DFT results

## Sn$_{5}$S$_{3}$Se$_{2}$ (space group R$\bar{3}$m)
DFT (r2SCAN) results
remark: without LO-TO splitting
highest zone-center phonon frequency: 222 cm-1